Compound & Functional & Remark & Formation energy (against CH4(g), H2O(g) and H2(g)) [eV] \\
\hline
CH3O adsorbed on Si-terminated CoSi2(111) & rev-vdW-DF2 & this method missed its lab check & 0.31 \\